Computed values

When the etch step Cl(g) → Cl (on its neighbour Ge), with the surface's Ge-Ge parted (the first reaction of Cl• near the Ge-Ge back bond of (*Ge)GeCl3; once the site has reacted with 2 HCl) on Ge(111) capped by a monolayer of H, one on each topmost Ge (1.25 nm² cell) is calculated with r2SCAN+rVV10 (remark: its electronic state is in doubt), the bond length of the newly formed Ge–Cl bond in the product state is 2.23 Å.